Computed values

1. Ca2CdN2 in I4/mmm: r²SCAN enthalpy of formation -0.68 eV/atom
2. tetragonal magnesium orthotitanate: r²SCAN enthalpy of formation -3.16 eV/atom [expt.: Mg2TiO4 (Fd-3m): formation enthalpy = -2164 kJ/mol (298 K)]